DFT results

Q: What does PBEsol give for KFeHf2O6 (#38) (remark: not the ground state; doubtful)?
A: The average electron effective mass is 4.30 m_0.

Q: What does PBE+D3(BJ) give for Mo2S3Te (#156) (+1.5% [0001] uniaxial strain) (remark: without LO-TO splitting)?
A: The highest optical phonon frequency at Γ is 451 1/cm.

Q: What does PBEsol give for a free-standing 2D crystal of Mo3Se5Te?
A: The calculated minimum direct band gap is 1.497 eV.

Task: estimate the PBEsol result for Mn5Co3 (#139).
Answer: enthalpy of formation 0.00 eV per atom

Task: estimate the PBEsol0 result for TiSiO4 (#3).
Answer: calculated minimum direct band gap 6.037 eV

Task: estimate the PET-MAD-S 1.6 (machine-learned potential) result for PaIr3 (Pm-3m).
Answer: lowest zone-center optical phonon frequency (negative if imaginary) 112.2 1/cm

Task: estimate the mBJ result for In2GaAl2P5 (#8).
Answer: hole conductivity effective mass (directional harmonic mean) 0.356 m_0

Q: What does BLYP give for Ta3NbC4 (#139) (remark: doubtful: it includes the strain energy of another functional's geometry)?
A: The enthalpy of formation is -0.61 eV per atom.

Task: estimate the LDA result for Li7Au2N3 (#166).
Answer: enthalpy of formation -0.44 eV per atom

Q: What does rigid-ion Morse (force field) give for Zr2GeSiO8 (#35)?
A: The volume per atom is 10.8 Å^3/atom.

Task: estimate the PET-OMat-S (machine-learned potential) result for Y2BiAlO6 (Fm-3m).
Answer: lowest zone-center optical phonon frequency (negative if imaginary) -325.1 1/cm

Task: estimate the PBE result for In7P3Sb4 (#44).
Answer: volume per atom 31.9 Å^3/atom

Q: What does PET-OMat-S (machine-learned potential) give for YPt4B (P6/mmm) (remark: without LO-TO splitting)?
A: The highest optical phonon frequency at Γ is 627 1/cm.

Task: estimate the PBEsol result for CdZnS2 (#156) (ε_biax = +2% in the (0001) plane).
Answer: static relative permittivity 9.8

Task: estimate the PBEsol result for GePb4C5 (#160).
Answer: ρ 9.332 g/cc, mean nearest-neighbor separation 2.037 Å, a-axis length 3.238 Å, lattice parameter c 56.51 Å and avg. 1NN shell distance (Pb site) 2.811 Å

Q: What does PBE give for WO3 (P-421m) (+1.5% biaxial strain in the (001) plane)?
A: The total energy per atom referenced to zero strain is 2.620 meV per atom and the mean in-plane stress σ∥ (positive = tensile) is 1.692 GPa.

Task: estimate the rigid-ion Morse (force field) result for BaCaTi2O6 (#123) (ε_biax = -2.4% in the (110) plane).
Answer: volume per atom 11.7 Å^3/atom

Task: estimate the PBEsol result for CoZnTe2 (#115) (ε_biax = -1.5% in the (001) plane).
Answer: volume per atom 25.2 Å^3/atom

Q: What does SevenNet-l3i5 (machine-learned potential) give for ZrWAl6 (#12) (ε_biax = +2% in the (001) plane)?
A: The volume per atom is 16.4 Å^3/atom.

Q: What does PBE give for Y2TaNbO8 (#21) (+2.4% [001] uniaxial strain)?
A: The a-axis length is 5.609 Å, the length of lattice vector b is 11.04 Å, the lattice parameter c is 5.822 Å, the ρ is 5.340 g/cc, the mean nearest-neighbor separation is 2.027 Å and the shortest Y nearest-neighbour distance is 2.167 Å.

Q: What does PBE give for Li2TaTe2 (#115)?
A: The volume per atom is 25.1 Å^3/atom.

Task: estimate the MACE-MPA-0 (machine-learned potential) result for CuCr4AlTe8 (#216) (remark: without LO-TO splitting).
Answer: highest optical phonon frequency at Γ 263 1/cm

Q: What does PET-MAD-S 1.6 (machine-learned potential) give for HfTiC (#160)?
A: The lowest zone-center optical phonon frequency (negative if imaginary) is 183.4 1/cm.

Task: estimate the PBE result for Sc2TaNbN4 (#156) (ε_biax = +1.2% in the (11-20) plane).
Answer: electronic DOS in a window of about ±0.4 eV centered on the Fermi energy 0.132 states/eV per atom, total energy per atom referenced to zero strain 5.239 meV per atom and mean in-plane stress σ∥ (positive = tensile) 6.454 GPa